[DFT-r2SCAN] tetragonal AuMg2Ni2Sc5 [No. 127]: imaginary part of the dielectric constant due to interband transitions at 0.5 eV = 78, imaginary part of the dielectric constant due to interband transitions at 0.75 eV = 61, imaginary part of the dielectric constant due to interband transitions at 1 eV = 37, imaginary part of the dielectric constant due to interband transitions at 1.25 eV = 23, imaginary part of the dielectric constant due to interband transitions at 1.5 eV = 19, imaginary part of the dielectric constant due to interband transitions at 2 eV = 13
[DFT-r2SCAN] monoclinic Ga2Pd4Sr3 [No. 12]: ωp = 4.02 eV, vF,rms = 5.68 ×10⁵ m/s, ρλ = 18.7 ×10⁻¹⁶ Ω m², smallest intraband plasma frequency = 2.19 eV, largest principal value of ωp = 5.58 eV, ρλ along the most favorable axis = 10.9 ×10⁻¹⁶ Ω m²